DFT results

crystal	case	functional	remark	result
Al2O3 on cation-terminated In0.5Ga0.5As(001)	O vacancy (charge 0; 3.3 Å into the amorphous Al2O3 from the interface; nearest its centre are Al at 1.6 Å, Al at 1.7 Å and Al at 1.7 Å) in a stack	PBEsol on HSE06 geometries	atoms' shifts narrowly missed their lab check; one small model of the interface; the alloy is an ordered stand-in	initial-state Al 2p binding energy shift due to the defect, for a single atom 1.6 Å from the defect centre 0.08 eV; defect-induced ΔEB(Al 2p) (initial state, one atom 1.7 Å from the defect center, lower of 2 distinct values there) -0.08 eV; defect-induced ΔEB(Al 2p) (initial state, one atom 1.7 Å from the defect center, higher of 2 distinct values there) 0.27 eV; initial-state O 1s binding energy shift due to the defect, for a single atom 2.5 Å from the defect centre 0.07 eV; initial-state O 1s binding energy shift due to the defect, for a single atom 2.7 Å from the defect centre 0.02 eV; initial-state O 1s binding-energy shift caused by the defect (mean over 4 atoms 2.8 Å from the defect's centre, the 3rd highest in value of 3 sorts there) -0.02 eV
amorphous Al2O3 on amorphous InGaZnO4	O vacancy (charge 0; 0.4 Å into the amorphous Al2O3 from the interface; nearest its centre are Al at 1.6 Å, In at 2.0 Å and O at 2.2 Å) in a stack	PBEsol on HSE06 geometries	atoms' shifts narrowly missed their lab check; one small model of the interface; includes a wider rearrangement of the stack	initial-state Al 2p binding energy shift due to the defect, for a single atom 1.6 Å from the defect centre 0.23 eV; initial-state In 3d binding energy shift due to the defect, for a single atom 2.0 Å from the defect centre -0.34 eV; initial-state O 1s binding energy shift due to the defect, for a single atom 2.2 Å from the defect centre -0.41 eV; initial-state Al 2p binding energy shift due to the defect, for a single atom 2.3 Å from the defect centre -0.14 eV; initial-state In 3d binding energy shift due to the defect, for a single atom 2.4 Å from the defect centre 0.10 eV; initial-state O 1s binding energy shift due to the defect, for a single atom 2.5 Å from the defect centre 0.30 eV